First-principles data

Task: estimate the DFT-r2SCAN result for SrCa2Be6Al3P9 (P63).
Answer: D_calc 2.60 g/cm^3, energy relative to competing phases 81 meV atom⁻¹ and cohesive energy per atom 4.07 eV atom⁻¹

Q: What does r²SCAN+rVV10 give for SnCrAuTe5 (Pm)?
A: The D_calc is 7.22 g/cm^3, the energy relative to competing phases is 36 meV atom⁻¹, the cohesive energy per atom is 3.17 eV atom⁻¹ and the DOS at the Fermi level is 0.29 per eV per atom.